Ba3Ge4 (Immm) by HISS -> density of states within about 0.2 eV of the Fermi energy 0.389 states/eV per atom
Zr3NbGa2C2 (P3m1), (11-20) slab, 6.5 Å film by GGA-PBEsol -> density of states within about 0.2 eV of the Fermi energy 0.650 states/eV per atom